HSE06 ΔSCF on r²SCAN+rVV10 geometries gives a C atom (in C7H13N2Zr; bonded to 3 H and N; one of 2 alike) of the adsorbed product of the step O-Zr(C5H5)(NMe2)2* + NH3 → O-Zr(C5H5)(NH2)(NMe2)* + HNMe2 (earlier: ZrCp(NMe2)3 binds at O-H and loses NMe2 as HNMe2) on silanol-terminated SiO2 (α-cristobalite, (101) face) with 4.9 single ≡Si–OH sites per nm² (coverage = 0.61/nm2) (remark: not checked against measurements; the product may have lower forms) a C 1s CLS w.r.t. C coordinated to 3 H and 1 N in the free CpZr(NMe2)3 molecule of 0.42 eV.